Simulation summary

## a free-standing (-111) film of 6 cation layers cut from monoclinic (P21/c) Hf0.5Zr0.5O2, Hf and Zr in alternate planes, with 2 H2O taken up on each face, doped with 1 Sr for Hf and 1 O vacancy per 44 Å² cell, dopants in the middle layers
PBEsol on r2SCAN+rVV10 geometries results
remark: not checked against measurements
E_sol (from rock-salt SrO, releasing m-HfO2): 1.490 eV per Sr

## free-standing 6-cation-layer film of hexagonal P-3m1 La2O3 with (0001) faces, indexed on a 3.9 × 3.9 × 6.1 Å cell, 2×2 cell, bare, doped with 2 Sr for La and 1 O vacancy per 53 Å² cell, dopants in the second cation layer
one-shot HSE06 on r2SCAN+rVV10 orbitals and geometries results
remark: not checked against measurements
solution energy (taking up rock-salt SrO and giving off hexagonal La2O3): 0.617 eV per Sr